Calculated properties

We ran r²SCAN on wurtzite GaN with Gd on 16.7% of the cation sites ((0001) film at -2% biaxial strain, one quasi-random Ga40Gd8N48 cell, uniform polarization reversal through the layered hexagonal structure) (remark: the same calculation in r2SCAN+rVV10 missed its lab check; real films switch at far lower fields) and found that its intrinsic coercive field from the path's steepest slope (forward) is 48.9 MV/cm and its intrinsic coercive field from the path's steepest slope (backward) is 46.2 MV/cm. When polar orthorhombic Hf0.5Zr0.5O2 (space group 29) with cation-site Cr at 6.25% and compensating O vacancies on 1.56% of the O sublattice (unstressed, a single quasi-random Hf15Zr15Cr2O63 supercell, uniform P reversal in which polar and spacer layers trade places) is calculated with r²SCAN+rVV10 (remark: this method missed its lab check; another path to the same state is lower; real films switch at far lower fields), the intrinsic coercive field from the path's steepest slope (forward) is 14.7 MV/cm and the intrinsic coercive field from the path's steepest slope (backward) is 9.1 MV/cm. We ran r²SCAN+rVV10 on polar orthorhombic (Pca21) Hf0.5Zr0.5O2 with Ce on 6.25% of the cation sites ((001) film at -1% biaxial strain, one quasi-random Hf15Zr15Ce2O64 cell, uniform polarization reversal with the polar and spacer layers swapping roles) (remark: this method missed its lab check; real films switch at far lower fields) and found that its intrinsic coercive field from the path's steepest slope (forward) is 12.8 MV/cm and its intrinsic coercive field from the path's steepest slope (backward) is 12.7 MV/cm. We ran r²SCAN+rVV10 on Al–Ga co-doped polar o-phase Hf0.5Zr0.5O2 (Pca2_1) with Al on 3.12% and Ga on 3.12% of cation sites, compensated by vacancies on 1.56% of O sites (unstressed, a single quasi-random Hf15Zr15AlGaO63 supercell, uniform P reversal in which polar and spacer layers trade places) (remark: this method missed its lab check; real films switch at far lower fields) and found that its intrinsic coercive field from the path's steepest slope (forward) is 8.3 MV/cm and its intrinsic coercive field from the path's steepest slope (backward) is 6.4 MV/cm. When polar orthorhombic (Pca21) HfO2 with Ta on 3.12% of the cation sites and N on 1.56% of the anion sites (stress-free, one quasi-random Hf31TaO63N cell, uniform polarization reversal with oxygen crossing the cation planes, through Pbcm) is calculated with r²SCAN (remark: the same calculation in r2SCAN+rVV10 missed its lab check; real films switch at far lower fields), the intrinsic coercive field from the path's steepest slope (forward) is 20.6 MV/cm and the intrinsic coercive field from the path's steepest slope (backward) is 20.2 MV/cm. When Lu- and Nb-codoped o-HfO2 (Pca2₁), Lu at 6.25% and Nb at 6.25% of the cation sublattice (fully relaxed, one Hf28Lu2Nb2O64 SQS, uniform shift-across (SA) switching path through Pbcm, O passing through the cation planes) is calculated with r²SCAN+rVV10 (remark: this method missed its lab check; real films switch at far lower fields), the intrinsic coercive field from the path's steepest slope (forward) is 17.3 MV/cm and the intrinsic coercive field from the path's steepest slope (backward) is 17.2 MV/cm. When Ta- and N-doped o-ZrO2 (Pca2₁), Ta on 12.5% of cation sites and N on 6.25% of anion sites (unstressed, a single quasi-random Zr28Ta4O60N4 supercell, uniform P reversal in which polar and spacer layers trade places) is calculated with r²SCAN (remark: the same calculation in r2SCAN+rVV10 missed its lab check; another path to the same state is lower; real films switch at far lower fields), the intrinsic coercive field from the path's steepest slope (forward) is 9.7 MV/cm and the intrinsic coercive field from the path's steepest slope (backward) is 6.3 MV/cm. We ran r²SCAN on HfO2 (Pca2₁) doped with Te at 12.5% of the cation sublattice (stress-free, one Hf28Te4O64 SQS, homogeneous ferroelectric reversal along the tetragonal-mediated path) (remark: the same calculation in r2SCAN+rVV10 missed its lab check; the tetragonal structure is distorted; real films switch at far lower fields) and found that its intrinsic coercive field from the path's steepest slope (forward) is 31.6 MV/cm and its intrinsic coercive field from the path's steepest slope (backward) is 21.2 MV/cm. We ran LDA on polar orthorhombic ZrO2 (space group 29) with cation-site Gd at 6.25% and compensating O vacancies on 1.56% of the O sublattice (unstressed, a single quasi-random Zr30Gd2O63 supercell, uniform P reversal in which polar and spacer layers trade places) (remark: the same calculation in r2SCAN+rVV10 missed its lab check; real films switch at far lower fields) and found that its intrinsic coercive field from the path's steepest slope (forward) is 8.0 MV/cm and its intrinsic coercive field from the path's steepest slope (backward) is 6.8 MV/cm. We ran PBEsol on Y- and F-doped o-Hf0.5Zr0.5O2 (Pca2₁), Y on 6.25% of cation sites and F on 3.12% of anion sites (stress-free, one Hf15Zr15Y2O62F2 SQS, homogeneous ferroelectric reversal along the tetragonal-mediated path) (remark: the same calculation in r2SCAN+rVV10 missed its lab check; real films switch at far lower fields) and found that its intrinsic coercive field from the path's steepest slope (forward) is 12.6 MV/cm and its intrinsic coercive field from the path's steepest slope (backward) is 11.9 MV/cm. We ran LDA on Hf0.5Zr0.5O2 (Pca2₁) doped with Ge at 6.25% of the cation sublattice ((001) film, -2% biaxial strain, Hf15Zr15Ge2O64 SQS cell, homogeneous polarization switching via Pbcm with O crossing the cation planes) (remark: the same calculation in r2SCAN+rVV10 missed its lab check; real films switch at far lower fields) and found that its intrinsic coercive field from the path's steepest slope (forward) is 13.5 MV/cm and its intrinsic coercive field from the path's steepest slope (backward) is 14.0 MV/cm. We ran LDA on polar orthorhombic (Pca21) Hf0.5Zr0.5O2 with Gd on 6.25% of the cation sites and compensating vacancies on 1.56% of the O sites ((111) film at +2% biaxial strain, one quasi-random Hf15Zr15Gd2O63 cell, uniform polarization reversal with oxygen crossing the cation planes, through Pbcm) (remark: the same calculation in r2SCAN+rVV10 missed its lab check; real films switch at far lower fields) and found that its intrinsic coercive field from the path's steepest slope (forward) is 19.8 MV/cm and its intrinsic coercive field from the path's steepest slope (backward) is 18.3 MV/cm. When Ta- and N-doped o-HfO2 (Pca2₁), Ta on 6.25% of cation sites and N on 3.12% of anion sites (fully relaxed, one Hf30Ta2O62N2 SQS, uniform shift-across (SA) switching path through Pbcm, O passing through the cation planes) is calculated with r²SCAN (remark: the same calculation in r2SCAN+rVV10 missed its lab check; real films switch at far lower fields), the intrinsic coercive field from the path's steepest slope (forward) is 18.3 MV/cm and the intrinsic coercive field from the path's steepest slope (backward) is 18.2 MV/cm. We ran r²SCAN on wurtzite-structure GaN with 8.33% of its cation sites occupied by La ((0001) film, +1% biaxial strain, Ga44La4N48 SQS cell, homogeneous polarization switching via the h-BN-like structure) (remark: the same calculation in r2SCAN+rVV10 missed its lab check; real films switch at far lower fields) and found that its intrinsic coercive field from the path's steepest slope (forward) is 38.2 MV/cm and its intrinsic coercive field from the path's steepest slope (backward) is 37.8 MV/cm. We ran PBEsol on Y–Ga co-doped polar o-phase Hf0.5Zr0.5O2 (Pca2_1) with Y on 3.12% and Ga on 3.12% of cation sites, compensated by vacancies on 1.56% of O sites (fully relaxed, one Hf15Zr15YGaO63 SQS, uniform shift-across (SA) switching path through Pbcm, O passing through the cation planes) (remark: the same calculation in r2SCAN+rVV10 missed its lab check; real films switch at far lower fields) and found that its intrinsic coercive field from the path's steepest slope (forward) is 15.5 MV/cm and its intrinsic coercive field from the path's steepest slope (backward) is 15.4 MV/cm. We ran PBEsol on wurtzite-structure AlN with 33.3% of its cation sites occupied by Sc ((0001) film, 0% biaxial strain, Al32Sc16N48 SQS cell, homogeneous polarization switching via the h-BN-like structure) (remark: the same calculation in r2SCAN+rVV10 missed its lab check; real films switch at far lower fields) and found that its intrinsic coercive field from the path's steepest slope (forward) is 18.9 MV/cm and its intrinsic coercive field from the path's steepest slope (backward) is 18.8 MV/cm. When wurtzite GaN with 4.17% Li and 8.33% Zr on the cation sublattice (stress-free, single Ga42Zr4Li2N48 special quasirandom structure, collective polarization reversal through the hexagonal-BN-like intermediate) is calculated with r²SCAN+rVV10 (remark: this method missed its lab check; real films switch at far lower fields), the intrinsic coercive field from the path's steepest slope (forward) is 32.0 MV/cm and the intrinsic coercive field from the path's steepest slope (backward) is 30.7 MV/cm. When ZrO2, polar orthorhombic phase (Pca21) ((111) thin film, +3% biaxial misfit strain, collective polarization reversal passing through the tetragonal structure) is calculated with r²SCAN+rVV10 (remark: this method missed its lab check; the tetragonal structure is no minimum here, so the path may pass by others; real films switch at far lower fields), the intrinsic coercive field from the path's steepest slope (forward) is 4.8 MV/cm and the intrinsic coercive field from the path's steepest slope (backward) is 4.8 MV/cm. We ran PBEsol on Al–Si co-doped polar o-phase Hf0.5Zr0.5O2 (Pca2_1) with Al on 6.25% and Si on 3.12% of cation sites, compensated by vacancies on 1.56% of O sites (fully relaxed, one Zr15Hf14Al2SiO63 SQS, uniform shift-across (SA) switching path through Pbcm, O passing through the cation planes) (remark: the same calculation in r2SCAN+rVV10 missed its lab check; the polar phase is strongly distorted; real films switch at far lower fields) and found that its intrinsic coercive field from the path's steepest slope (forward) is 15.4 MV/cm and its intrinsic coercive field from the path's steepest slope (backward) is 32.0 MV/cm. When HfO2 (Pca2₁) doped with Ce at 6.25% of the cation sublattice ((111) film, +3% biaxial strain, Hf30Ce2O64 SQS cell, homogeneous polarization switching via Pbcm with O crossing the cation planes) is calculated with r²SCAN+rVV10 (remark: this method missed its lab check; real films switch at far lower fields), the intrinsic coercive field from the path's steepest slope (forward) is 17.5 MV/cm and the intrinsic coercive field from the path's steepest slope (backward) is 17.8 MV/cm. We ran r²SCAN+rVV10 on Y–Ga co-doped polar o-phase ZrO2 (Pca2_1) with Y on 6.25% and Ga on 6.25% of cation sites, compensated by vacancies on 3.12% of O sites (fully relaxed, one Zr28Y2Ga2O62 SQS, uniform shift-across (SA) switching path through Pbcm, O passing through the cation planes) (remark: this method missed its lab check; real films switch at far lower fields) and found that its intrinsic coercive field from the path's steepest slope (forward) is 13.7 MV/cm and its intrinsic coercive field from the path's steepest slope (backward) is 10.4 MV/cm. We ran PBEsol on polar orthorhombic Hf0.5Zr0.5O2 (space group 29) with cation-site Ca at 9.38% and compensating O vacancies on 4.69% of the O sublattice (unstressed, a single quasi-random Zr15Hf14Ca3O61 supercell, uniform P reversal in which polar and spacer layers trade places) (remark: the same calculation in r2SCAN+rVV10 missed its lab check; a more distorted form of the stress-free polar phase is lower; includes an atom's hop to another site; real films switch at far lower fields) and found that its intrinsic coercive field from the path's steepest slope (forward) is 4.1 MV/cm and its intrinsic coercive field from the path's steepest slope (backward) is 4.1 MV/cm. When Gd–Sc co-doped polar o-phase Hf0.5Zr0.5O2 (Pca2_1) with Gd on 3.12% and Sc on 3.12% of cation sites, compensated by vacancies on 1.56% of O sites (stress-free, one Hf15Zr15GdScO63 SQS, homogeneous ferroelectric reversal along the tetragonal-mediated path) is calculated with r²SCAN+rVV10 (remark: this method missed its lab check; real films switch at far lower fields), the intrinsic coercive field from the path's steepest slope (forward) is 9.7 MV/cm and the intrinsic coercive field from the path's steepest slope (backward) is 8.6 MV/cm. When wurtzite Al0.83Sc0.17N with In on 8.33% of the cation sites (stress-free, one quasi-random Al36Sc8In4N48 cell, uniform polarization reversal through the layered hexagonal structure) is calculated with LDA (remark: the same calculation in r2SCAN+rVV10 missed its lab check; real films switch at far lower fields), the intrinsic coercive field from the path's steepest slope (forward) is 20.1 MV/cm and the intrinsic coercive field from the path's steepest slope (backward) is 19.8 MV/cm. We ran r²SCAN+rVV10 on Gd- and Ta-codoped o-ZrO2 (Pca2₁), Gd at 3.12% and Ta at 3.12% of the cation sublattice (unstressed, a single quasi-random Zr30GdTaO64 supercell, uniform P reversal in which polar and spacer layers trade places) (remark: this method missed its lab check; another path to the same state is lower; real films switch at far lower fields) and found that its intrinsic coercive field from the path's steepest slope (forward) is 15.2 MV/cm and its intrinsic coercive field from the path's steepest slope (backward) is 14.6 MV/cm. When wurtzite-structure ZnO with 33.3% of its cation sites occupied by Mg ((0001) film, -2% biaxial strain, Zn32Mg16O48 SQS cell, homogeneous polarization switching via the h-BN-like structure) is calculated with r²SCAN (remark: the same calculation in r2SCAN+rVV10 missed its lab check; real films switch at far lower fields), the intrinsic coercive field from the path's steepest slope (forward) is 37.4 MV/cm and the intrinsic coercive field from the path's steepest slope (backward) is 36.8 MV/cm. When wurtzite-structure AlN with 4.17% of its cation sites occupied by Y (stress-free, single Al46Y2N48 special quasirandom structure, collective polarization reversal through the hexagonal-BN-like intermediate) is calculated with PBEsol (remark: the same calculation in r2SCAN+rVV10 missed its lab check; real films switch at far lower fields), the intrinsic coercive field from the path's steepest slope (forward) is 26.2 MV/cm and the intrinsic coercive field from the path's steepest slope (backward) is 26.3 MV/cm. When wurtzite AlN with 25% Mg and 12.5% Ta on the cation sublattice ((0001) film, +1% biaxial strain, Al30Mg12Ta6N48 SQS cell, homogeneous polarization switching via the h-BN-like structure) is calculated with PBEsol (remark: the same calculation in r2SCAN+rVV10 missed its lab check; real films switch at far lower fields), the intrinsic coercive field from the path's steepest slope (forward) is 13.9 MV/cm and the intrinsic coercive field from the path's steepest slope (backward) is 12.8 MV/cm. We ran r²SCAN+rVV10 on polar orthorhombic HfO2 (space group 29) with cation-site Ba at 9.38% and compensating O vacancies on 4.69% of the O sublattice (unstressed, a single quasi-random Hf29Ba3O61 supercell, uniform P reversal in which polar and spacer layers trade places) (remark: this method missed its lab check; a more distorted form of the stress-free polar phase is lower; includes an atom's hop to another site; another path to the same state is lower; real films switch at far lower fields) and found that its intrinsic coercive field from the path's steepest slope (forward) is 13.2 MV/cm and its intrinsic coercive field from the path's steepest slope (backward) is 11.9 MV/cm. When wurtzite AlN with B on 8.33% of the cation sites ((0001) film at +2% biaxial strain, one quasi-random Al44B4N48 cell, uniform polarization reversal through the layered hexagonal structure) is calculated with PBEsol (remark: the same calculation in r2SCAN+rVV10 missed its lab check; real films switch at far lower fields), the intrinsic coercive field from the path's steepest slope (forward) is 26.4 MV/cm and the intrinsic coercive field from the path's steepest slope (backward) is 26.5 MV/cm. When La–Ce co-doped polar o-phase HfO2 (Pca2_1) with La on 6.25% and Ce on 3.12% of cation sites, compensated by vacancies on 1.56% of O sites (stress-free, one Hf29La2CeO63 SQS, homogeneous ferroelectric reversal along the tetragonal-mediated path) is calculated with r²SCAN+rVV10 (remark: this method missed its lab check; the tetragonal structure is distorted; real films switch at far lower fields), the intrinsic coercive field from the path's steepest slope (forward) is 22.8 MV/cm and the intrinsic coercive field from the path's steepest slope (backward) is 10.6 MV/cm. We ran r²SCAN on wurtzite GaN doped with Ca on 12.5% of cation sites and charge-compensated by vacancies on 4.17% of the N sites (stress-free, single Ga42Ca6N46 special quasirandom structure, collective polarization reversal through the hexagonal-BN-like intermediate) (remark: the same calculation in r2SCAN+rVV10 missed its lab check; real films switch at far lower fields) and found that its intrinsic coercive field from the path's steepest slope (forward) is 32.9 MV/cm and its intrinsic coercive field from the path's steepest slope (backward) is 34.2 MV/cm.